DFT results

r²SCAN run on PbBrF in P4/nmm finished: density-of-states mass of the electrons = 0.42 mₑ, electron mass in the lightest direction = 0.33 mₑ, electron mass in the heaviest direction = 0.49 mₑ, electrons' distance to the next band at their edge = 1.69 eV, density-of-states mass of the holes = 1.07 mₑ, hole mass in the lightest direction = 1.07 mₑ